DFT results

[MACE-MPA-0 (machine-learned potential)] KRhSe2 (potassium rhodium selenide) (P-3m1): frequency of the lowest Γ-point optical mode (negative values denote imaginary frequencies) = 75.04 cm-1
[r²SCAN] FrLuSe2 (francium lutetium selenide) (R-3m), +1.6% (10-10) biaxial strain: frequency of the lowest Γ-point optical mode (negative values denote imaginary frequencies) = 39.99 cm-1, average ε∞ = 5.240, direction-averaged n(0) = 2.289